DFT results

a free-standing (100) film of 2 cation layers cut from non-polar orthorhombic (Pbcn) Hf0.5Zr0.5O2, indexed on a 4.9 × 5.7 × 5.2 Å cell, Hf and Zr in alternate planes, bare by HSE06 on r2SCAN+rVV10 geometries (remark: not checked against measurements; the film left that phase as it relaxed, and what it became depends on the search; the k-mesh can miss a band edge) → ionisation energy (mean of both faces) 7.34 eV, electron affinity (mean of both faces) 1.69 eV, calculated band gap (counting any surface states) 5.65 eV
clean (0001) surface of ruthenium, reaction [C4H9S]* + Ru(EtCp)(NC4H4) → EtCp* + [C4H9S]Ru(NC4H4) (Ru(EtCp)(NC4H4) = (ethylcyclopentadienyl)(pyrrolyl)ruthenium) at a full inhibitor layer of butanethiol (bound by BuSH → C4H9S* + ½ H2; 5.7 per nm²), 1.57 nm² periodic slab model by optB88-vdW//r2SCAN+rVV10 (remark: not checked against measurements; a structure isn't fully relaxed; an inhibitor lifts off the surface, over an unknown barrier; from a constrained structure, not a true saddle; its electronic state is in doubt) → transition-state energy (relative to the separated reactants) 5.39 eV, activation barrier (from the adsorbed state) 6.08 eV